Calculated properties

RPBE//rev-vdW-DF2 predicts that dissociation of adsorbed CH3CH(CH3)NH2 into CH3CH(CH2)NH2* and H* on Al-terminated NiAl(100) (remark: not checked against measurements) has a ΔE of reaction with adsorbates at infinite separation of -0.58 eV.
rev-vdW-DF2 predicts that Pt_2 supported on non-terminated Si(100) with a p(2×2) buckled-dimer structure (lowest form found, including any reaction with the surface) (remark: the same calculation in r2SCAN+rVV10 missed its lab check; an atom lies within the surface; it reacts with the surface, and a lower structure may well be missing) has a per-atom dissociation energy of the supported cluster into isolated adatoms of 0.68 eV and an energy per atom above the bulk-metal reference of -0.29 eV.
RPBE//rev-vdW-DF2 gives the reaction cyclo[CH(SiI3)CHCHCHCH]* → cyclo[CH(SiI2)CHCHCHCH]* + I* on Co/Si-terminated CoSi2(110) (remark: DFT didn't follow the whole path) a forward barrier E_a,fwd, referenced to the adsorbed reactant of 0.74 eV and an E_TS − E(gas-phase reactant) of 0.81 eV.
r2SCAN on HSE06 geometries gives a substitutional tellurium impurity at the oxygen site in α-quartz SiO2 (charge +1, spin 1/2, about C1 symmetry, nucleus: Te with 2 Si at 2.45 to 2.47 Å, part of the defect and with the most spin) a Voronoi atomic spin population ρ of 0.750 electrons.
r2SCAN+rVV10 predicts that Ru(EtCp)2 adsorbed on bare anatase TiO2(101) (coverage 0.52 per nm², intact) (remark: the gap nearly closes, so it's sensitive to the cell and method) has a surface distortion energy of 0.03 eV and a molecular deformation energy on adsorption of 0.06 eV.
r2SCAN ΔSCF on r2SCAN+rVV10 geometries gives an Al atom (bonded to 3 N of the surface) of reacted AlMe2(OiPr) (split into Al (on N), 2 × CH3 (on Si) and C3H7O (on Si)) on clean β-Si3N4(0001) surface (coverage 0.67 per nm²) (remark: not checked against measurements; the surface is metastable, as it has a lower form; other products may be lower) an Al 2p3/2 core-level shift relative to Al bonded to O and 2 C in gas-phase AlMe2(OiPr) of 0.96 eV, an initial-state part of the Al 2p3/2 shift (relative to Al bonded to O and 2 C in gaseous AlMe2(OiPr)) of 2.66 eV and a ΔBE_fs(Al 2p3/2) relative to Al bonded to O and 2 C in gas-phase AlMe2(OiPr) of -1.70 eV.
hybrid DFT (HSE06) gives V_O with added H near the a-ZrO2/a-Al2O3 interface (1.9 Å into the amorphous Al2O3 from interface 1) (remark: one site in one model; a lower structure may be missing; the passivant doesn't stay bonded at the defect; not checked against measurements) a detachment energy of hydrogen as a free atom, with the charge state staying at +2 of -0.10 eV.
PBEsol ΔSCF on r2SCAN+rVV10 geometries gives a Cl atom (in CH3AlCl; bonded to Al, and to Zr of the surface; accepting an H bond from O) of the adsorbed product of the step O-H* + AlMe2Cl → O-AlMeCl* + CH4 on hydroxylated monoclinic ZrO2(001), with 7.5 bridging OH per nm² (coverage 0.93 per nm²) (remark: its lab check passed, but had no case like this; the product may have lower forms) a Cl 2p3/2 core ionization energy (relative to the vacuum level of the surface with no adsorbate, calibrated using one experimental peak) of 203.44 eV.
RPBE+D4 gives Sn substituting for Al at the coincidence interface of Al-terminated θ-CuAl2(001) with two sheets of graphene (one solute atom per 1.08 nm², matched at 3:20 surface cells, rotated by 15°, graphene strained by 3.5% and -0.4%) (remark: not checked against measurements; an idealized interface, with no sites tried inside the graphene; its dispersion energy is unsure; its electronic state is unsure) a segregation energy at the most stable site, relative to a substitutional site in bulk CuAl2 (negative = favorable segregation) of -0.81 eV.
rev-vdW-DF2 gives the band of the C-C stretch of CH bonded to two C and Ru (mixed with the bend of CH bonded to two C and Ru; the highest in wavenumber of 3 such; 3 modes per cell) at the reacting site after the step RuCp2 → C10H9Ru* + H* (RuCp2 dissociates at a C-H bond of a ring) on (2×2)-O/Ru(0001), 0.25 ML in hcp hollow sites (1.0 nm² cell) (remark: not checked against measurements; the product may have lower forms) an infrared intensity per cell for polarization perpendicular to the surface of 0.2 km/mol.
DD-RSH-CAM predicts that a palladium interstitial in MgZnSe2 in P-4m2, #115 (an ordered alloy) has a minimum Pd–Se interatomic distance in charge state +2 of 2.74 Å, a minimum Pd–Zn interatomic distance in charge state +1 of 2.67 Å and a minimum Pd–Se interatomic distance in charge state 0 of 2.66 Å.
DFT (r2SCAN) gives S on Zn's site in zinc-blende ZnS in F-43m (net spin 0 μB at charge 0 and 1 μB at charge -1) (remark: a lower electronic state was found; the carrier changes its orbital on the way; one vibration describes it poorly; from an extrapolated curve; such barriers missed their lab check, and real ones can be far lower) a classical barrier for electron capture at charge state 0 (configuration-coordinate diagram) of 0.00 eV.
ωB97X-D3(BJ) predicts that an intermediate of the gas-phase protolysis TaI5 + HN(CH3)2 → Ta(N(CH3)2)I4 + HI (singlet, whose only reacting bonds are the old H-N and the new Ta-N) has a length of the Ta–I bond that is cleaved in the reaction of 4.42 Å, a Mayer bond index of the Ta-I bond that the reaction cleaves of 0.10, a length of the H–N bond that is cleaved in the reaction of 1.08 Å, a Mayer bond index of the H-N bond that the reaction cleaves of 0.70, a Ta-N bond distance (bond that forms during the reaction) of 2.22 Å and a Mayer bond order of the new Ta–N bond made by the reaction of 0.63.
harmonic transition-state theory on rev-vdW-DF2 gives the bond-breaking step CH3OH* → CH3O* + hydrogen adatom on rhodium (111) with a preadsorbed PF3 density of 3.0 nm⁻² (1.01 nm² cell) (remark: this method missed its lab check on clean surfaces' barriers; any barrier to entering the layer is left out) a base-10 logarithm of the reaction probability per incident gas molecule at 300 °C, if not blocked by the layer of -3.0.
rev-vdW-DF2 predicts that the reaction Pt(CH3)2(CO)2* → Pt(CH3)(CO)2* + CH3* on Si-terminated PtSi(011) (axes b < a < c) precovered with 5.7 I per nm² (1.58 nm² cell) (remark: the surface itself rearranges; the layer rearranges into a higher form than its reference, and a lower one may exist) has a Pt–C distance in the transition state, breaking bond of 2.33 Å, an imaginary frequency of the transition state (magnitude, rigid slab) of 173 cm-1, a transition-state net Bader charge of the adsorbate of -0.19 e and a zero-point energy contribution to the forward activation barrier of -0.04 eV.
ωB97M-V/SMD//B3LYP-D4 predicts that the aqueous acid etch step on an oxidized Ge nitride surface (cluster GeF3-NH2, Ge-N bond hydrolyzed with H3O⁺) (3 further explicit waters, etchant at 1 mol/L, associative path) (remark: this method missed its lab check) has a reactant-complex free energy at 25 °C, referenced to the free reactants of 35.6 kJ/mol, a free energy of the Ge–O bond-forming transition state TS1 relative to the isolated reactants at 25 °C of 37.1 kJ/mol, a ΔG(INT1, adduct) at 25 °C relative to separated reactants of 15.2 kJ/mol, a ΔG of the second intermediate vs. separated reactants (adduct, 25 °C) of -23.9 kJ/mol, a Gibbs energy ΔG of transition state 3 (germanium–oxygen bond formation) at 25 °C with respect to the reactants at infinite separation of -13.0 kJ/mol and a G_rel of the 3rd intermediate (adduct, T = 25 °C, zero at isolated reactants) of -67.2 kJ/mol.
PBEsol on rescaled r2SCAN geometries predicts that an additional N atom in a-W64B20N16 (in one cell, at the most stable site, with nearby atoms W 2.07, W 2.08, W 2.13, W 2.25, W 2.32 Å away, without zero-point energy) (remark: not checked against measurements; a cell of the glass isn't fully settled; a most stable site has a host atom moved to another place, and a lower one may have been missed; a learned potential made the glass) has an energy change per atom on dissolving from N2 gas into the most stable site of -1.33 eV.
r2SCAN + Landauer transport gives C at the Σ3(112)[1-10] symmetric tilt GB in fcc Ir (interstitial, 1.38 solute atoms per nm²) (remark: this method missed its lab check on pure metals' clean boundaries; may not be converged) a RA_doped − RA_clean of -0.022 fΩ m², a resistance-area product of 0.552 fΩ m², a mean probability of electron backscattering at the interface of 52.4 % and an area-normalized Landauer conductance of 0.9487 ×10¹⁵ S/m².
PBEsol on HSE06 geometries gives Al on Zr's site next to La on Hf's site in HfZrO4 in Pc (polar orthorhombic phase, Hf and Zr in alternate (001) planes, charge -1, spin 1/2, about C1 symmetry, nucleus: Al with 5 O at 1.84 to 1.99 Å, part of the defect, 1.88 Å from the atom with the most spin) (remark: this charge is never the stable one) a ²⁷Al quadrupolar coupling constant of 3.70 MHz and a Voronoi atomic spin population ρ of -0.003 electrons.
HSE06 on r2SCAN geometries gives an O atom (bonded to 3 Ga; 2.78 Å from the defect) at an O vacancy holding one H (charge +1; as H on metal; the missing O was bonded to 3 Ga; nearest metals Ga at 1.7 Å, Ga at 1.8 Å, Ga at 2.6 Å, Ga at 3.3 Å and Ga at 3.4 Å) in amorphous Ga-Zn oxide (Ga:Zn = 5:1) (remark: such values missed their lab check; a learned potential made the glass; includes a lasting rearrangement of the glass) a ¹⁷O quadrupolar coupling constant C_Q of 6.22 MHz.
G0W0@ωB97X-D3(BJ)//ωB97X-D3(BJ) gives gaseous CoMe(CO)3 (name: tricarbonyl(methyl)cobalt) (remark: not checked against measurements; a ground state's spin is unsure) a BE of occupied level 7 (levels counted from the highest, degeneracies grouped) of 13.7 eV, a BE of occupied level 8 (levels counted from the highest, degeneracies grouped) of 15.1 eV, a BE of occupied level 9 (levels counted from the highest, degeneracies grouped) of 15.1 eV, a BE of occupied level 10 (levels counted from the highest, degeneracies grouped) of 16.2 eV, a BE of occupied level 11 (levels counted from the highest, degeneracies grouped) of 16.6 eV and a BE of occupied level 12 (levels counted from the highest, degeneracies grouped) of 16.8 eV.
r2SCAN+rVV10 predicts that wurtzite GaN co-doped with Be (16.7% of cation sites) and Hf (16.7% of cation sites) (stress-free, one quasi-random Ga32Be8Hf8N48 cell) (remark: not checked against measurements) has a clamped static relative permittivity perpendicular to the c axis of 11.01 and a c-axis static dielectric constant, strain-clamped of 14.47.
DFT (PBEsol) gives BaTiO3 (perovskite, 8 f.u. cell, 6 Y in place of Ba, 6 Al in place of Ti) (one quasi-random cell, stress-free, space group Cc) (remark: not checked against measurements) a calculated VBM–CBM gap of 2.91 eV.
HSE06 on r2SCAN geometries predicts that an In atom (bonded to 5 O; to 6 O without the defect; 2.50 Å from the defect) at an O vacancy holding two H (charge +2; as one H on metal and a hydroxyl; the missing O was bonded to 2 In and 1 Zn; nearest metals Zn at 1.9 Å, In at 2.3 Å, In at 2.5 Å, Zn at 2.7 Å and In at 3.4 Å) in amorphous indium zinc oxide with an atomic In:Zn ratio of 5:1 (remark: such values missed their lab check, which had only other elements; a learned potential made the glass) has a QCC C_Q for In-115 of -250 MHz.